DFT results

crystal; space group; method; computed band gap with spin-orbit coupling [eV]
CmCO; C2/m; r²SCAN; 2.04